Within r2SCAN+rVV10, the (10-10) face of Ni5Si in #189 (7.3 Å slab) is found to have a work function Φ of 4.64 eV. Cu2MgCaP2 in #164 was studied in r2SCAN+D4, where its theoretical E_g equals 0.00 eV.